With PBEsol on HSE06 geometries, we obtain for a W dopant on a Hf site in polar orthorhombic HfO2 (Pca2_1) (charge -2, spin 1, about C1 symmetry, nucleus: Hf with 8 O at 2.03 to 2.76 Å, 3.7 Å from the atom with the most spin) (remark: this charge is never the stable one; the electron may be partly the host's own) a Voronoi atomic spin population ρ of 0.011 electrons.
Calculations on a Cl dopant on a C site paired with a B dopant on a Si site in 4H-SiC (P6_3mc) (4H polytype, charge +1, spin 1/2, on the hexagonal site of C and the quasi-cubic site of Si, about C1 symmetry, nucleus: Cl with 3 Si at 2.20 to 2.48 Å and 1 B at 2.36 Å, part of the defect, 2.48 Å from the atom with the most spin) with DD-PBE0 on HSE06 geometries yield a Voronoi atomic spin population ρ of 0.020 electrons.